DFT results

r²SCAN+rVV10 predicts that triclinic AgICl5 (space group P-1, triclinic) has a ΔEf of -0.41 eV per atom.
r²SCAN+rVV10 gives monoclinic KGeICl2 (space group P2_1/m, monoclinic) a ΔEf of -1.31 eV per atom.
r²SCAN+rVV10 predicts that rhombohedral SrAg2MgCl6 (space group R3, rhombohedral) has a ΔEf of -1.76 eV per atom.
r²SCAN predicts that monoclinic Li2MnHf2Se6 (space group C2/m, monoclinic) has a ΔEf of -1.41 eV per atom.
r²SCAN+U+rVV10 predicts that trigonal TlBiMnBr6 (space group P-31c, trigonal) has a ΔEf of -0.98 eV per atom.
r²SCAN gives LaPdIrO6 (space group P-31c) a ΔEf of -1.54 eV per atom.
r²SCAN predicts that orthorhombic Na2U2S5 (space group Cmce, orthorhombic) has a ΔEf of -1.70 eV per atom.
r²SCAN+rVV10 gives triclinic C10H12N4O2SZn (space group P-1, triclinic) a ΔEf of -0.23 eV per atom.
r²SCAN predicts that tetragonal Sc2RhGa8 (space group P4/mmm, tetragonal) has a ΔEf of -0.56 eV per atom.
r²SCAN+rVV10 predicts that triclinic C22H16CuN10O6 (space group P-1, triclinic) has a ΔEf of -0.02 eV per atom.
r²SCAN gives orthorhombic HfTi (space group Cmcm, orthorhombic) a ΔEf of 0.02 eV per atom.
r²SCAN+rVV10 gives monoclinic C14H12Cl3N5Os (space group C2/c, monoclinic) a ΔEf of -0.07 eV per atom.
r²SCAN gives tetragonal V2Ru3Zn (space group P4/mmm, tetragonal) a ΔEf of -0.37 eV per atom.
r²SCAN+rVV10 predicts that triclinic C28H36S2 (space group P-1, triclinic) has a ΔEf of -0.10 eV per atom.
r²SCAN gives FeGe3 (space group P-1) a ΔEf of 0.25 eV per atom.
r²SCAN gives tetragonal NiRh3Pt12 (space group P4/mmm, tetragonal) a ΔEf of -0.04 eV per atom.